Simulation summary

At the WC level, Y6Ge3Se2S [C2/m] (remark: doubtful: it includes the strain energy of another functional's geometry) shows an energy of mixing from Y2GeSe and Y2GeS in the R-3m structure of 4.115 meV/atom.